Computed values

1. SrSn0.75Hf0.25O3/Ca0.5Sr0.5ZrO3 heterostructure on a (001) Ca0.5Sr0.5ZrO3 substrate: a dielectric-dependent hybrid+SOC ΔE_v (first layer relative to the second layer) -0.0792 eV, calculated band gap E_g of the first layer 5.26 eV, calculated band gap E_g of the second layer 6.00 eV